compound  system  theory  remark  ΔE_a,app (covered − clean), with gas-phase reference states [eV]
the reaction MoO2F2* → MoOF2* + O* on Mo(110) precovered with 14.3 Zn per nm²  1.12 nm² cell  r²SCAN+rVV10//rev-vdW-DF2  the same calculation in rev-vdW-DF2 missed its lab check on clean surfaces' barriers; the barrier may be too high, as the path starts above the reactants' lowest state; the clean surface was searched harder than the layer  4.37
the reaction SiH3Cl* → SiH3* + Cl* on Si-terminated NbSi2(10-12) precovered with 5.2 I per nm²  1.53 nm² cell  RPBE//rev-vdW-DF2  the saddle has no imaginary mode on a rigid slab; the surface itself rearranges; the layer rearranges into a higher form than its reference, and a lower one may exist; it binds differently on the clean surface  0.87
the reaction Rh(acac)(cod)* → Rh(cyclo[CH2CH2CHCHCH2CHCHCH])(acac)* + H* on Rh(111) precovered with 23.5 B per nm²  1.57 nm² cell, acac: acetylacetonate, cod: 1,5-cyclooctadiene  r²SCAN+rVV10//rev-vdW-DF2  the same calculation in rev-vdW-DF2 missed its lab check on clean surfaces' barriers; the layer has a lower arrangement that the search missed; the surface itself rearranges; the search may have missed a lower arrangement of the layer; the slab's lower magnetic state isn't used; it binds differently on the clean surface  1.82
reaction TiCpCl3* → TiCl3* + (Cp)* on Al-terminated Al3Ti(110) precovered with 2.9 CH3CH(CH2)CH3 per nm²  slab area 1.4 × 10⁻¹⁴ cm² per cell  RPBE//rev-vdW-DF2  the barrier may be too high, as the path starts above the reactants' lowest state; the layer rearranges into a higher form than its reference, and a lower one may exist; the search may have missed a lower arrangement of the layer; the clean surface's value is doubtful  2.18